Calculated properties

r2SCAN run on orthorhombic GeSiO4 (space group Pmn2_1), (010) surface plane, film thickness 17.3 Å finished: ionization potential = 8.8 eV
PBEsol run on monoclinic Ga8PAs7 (space group Pm), Ge_Ga (site 5 of 8), 6.25% Ge substitution finished: lattice constant a = 6.918 Å, lattice constant b = 3.991 Å, lattice constant c = 13.05 Å, mean distance from the doped site to its 4 nearest neighbours = 2.497 Å, change in volume per atom = 0.817 %
SevenNet-l3i5 (machine-learned potential) run on rhombohedral ScGeSbTe4 (space group R3m), Li_Ge, 1 out of 4 (remark: doubtful: it includes the strain energy of another functional's geometry) finished: substitution energy = -0.9 eV
PET-MAD-S 1.6 (machine-learned potential) run on NaLi3Ga4S8 (space group P-4) finished: bulk modulus = 45 GPa
PBE run on MgZn2-type YRe2, (10-10) surface plane, film thickness 9.4 Å finished: work function = 3.1 eV
vdW-DF-cx run on VO2, (100) film, about 11 Å thick finished: density of states within about 0.2 eV of the Fermi level = 0.475 states/eV per atom, spin polarisation near the Fermi level = 82.88 %, largest spin moment on one atom = 1.287 μB
PBEsol run on orthorhombic HfVO4 (space group Cmmm), (010) surface plane, film thickness 9.9 Å finished: surface energy = 0.7 J/m²
rev-vdW-DF2 run on cubic Ta2MoCo (space group Fm-3m), (110) surface plane, film thickness 8.9 Å finished: work function = 4.8 eV
HSE06@PBE run on Pb2Be2MgS5 (space group C2/m), (100) surface, 6.4 Å film finished: calculated smallest direct gap = 2.247 eV
PBE run on zinc-blende GdO, (110) surface plane, film thickness 7.6 Å (remark: not the ground state) finished: surface energy = 0.4 J/m²
PET-MAD-S 1.6+D3(BJ) (machine-learned potential) run on beta-InSe (space group P6_3/mmc), atomically thin sheet, 2-layer finished: cleavage energy = 0.3 J/m²
PBE+D3(BJ) run on monoclinic BiSb3Se2Te4 (space group Pm), atomically thin sheet, 1 ML finished: calculated band gap = 0.7 eV
PBEsol run on BaLa2Cl8 (space group C2/m), (100) surface, 12.6 Å film finished: surface energy = 0.2 J/m²
r²SCAN+SOC run on Zintl phase NaTl finished: density of states within about 0.2 eV of the Fermi level = 0.191 states/eV per atom, mean Fermi velocity = 4.441 10⁵ m/s
r²SCAN+rVV10 run on tetragonal HfZrNbN3 (space group I4mm) (remark: doubtful) finished: density of states within about 0.4 eV of the Fermi level = 0.299 states/eV per atom
PBE run on millerite (NiS), Cu_Ni, 16.7% Cu substitution finished: density of states within about 0.4 eV of the Fermi level = 0.582 states/eV per atom
PBEsol run on orthorhombic TiSi3C4 (space group Pmm2), neutral v_Si (site 2 of 2), periodic cell with 32 atoms (remark: doubtful) finished: calculated widest gap near the Fermi level = 0.232 eV
PBEsol run on Ga2AlP2As (space group P3m1) finished: lattice constant a = 3.903 Å, lattice constant c = 9.567 Å
optB88-vdW run on monoclinic HfTiO4 (space group P2_1/m), (010) surface plane, film thickness 7.7 Å finished: electron affinity = 3.9 eV
PBEsol run on tetragonal YCo2Ge2 (space group I4/mmm), (100) surface plane, film thickness 5.9 Å finished: density of states within about 0.2 eV of the Fermi level = 0.889 states/eV per atom
GFN1-xTB (tight binding) run on B4N3As (space group Pmm2), Zn substituting for B (next to 3 N), 1 in 16 finished: density of states within about 0.4 eV of the Fermi level = 0.050 states/eV per atom
PBEsol+D3(BJ) run on Au3Cd2 (space group C2/m), (001) surface, 9.5 Å film finished: density of states within about 0.2 eV of the Fermi level = 0.304 states/eV per atom
PBEsol run on HfTaNb2C4 (space group P4/mmm), Ti substituting for Ta, 1 in 4 finished: lattice constant a = 4.478 Å, lattice constant c = 4.469 Å, mean distance from the doped site to its 6 nearest neighbours = 2.230 Å, change in volume per atom = -0.442 %
HSE06 run on tetragonal SrCa (space group P4/mmm), (110) surface plane, film thickness 8.6 Å finished: work function = 2.7 eV
PBE run on monoclinic W2Mo2S5Te3 (space group Cm), atomically thin sheet, 1 ML (remark: doubtful) finished: ionization potential = 4.6 eV
r²SCAN+D3(BJ) run on monoclinic WMoS2Te2 (space group Cm) (remark: doubtful) finished: mean electron mass = 0.55 electron masses
rVV10 run on rhombohedral Tl2O (space group R-3m), atomically thin sheet, 2-layer finished: electron affinity = 4.0 eV
PBEsol run on Al2O3, (0001)-oriented slab, with a thickness of about 11 Å finished: lattice constant a = 4.792 Å, mean distance to the nearest neighbour = 1.812 Å, height between the outermost atoms = 8.854 Å
PBE run on beta-RuP4 (space group P-1), (001) surface plane, film thickness 11.7 Å finished: electron affinity = 4.7 eV
r2SCAN run on monoclinic CuInSeS (space group Cc) finished: volume = 23 Å³ per atom
LDA run on tetragonal Cu4TiP2As2 (space group P4/mmm), neutral As_Ti, periodic cell with 36 atoms finished: density of states within about 0.4 eV of the Fermi level = 0.534 states/eV per atom
r2SCAN run on orthorhombic HfCoIrSi2 (space group Cmme) finished: density of states within about 0.2 eV of the Fermi level = 0.339 states/eV per atom, spin polarisation near the Fermi level = -0.55 %, largest spin moment on one atom = 0.464 μB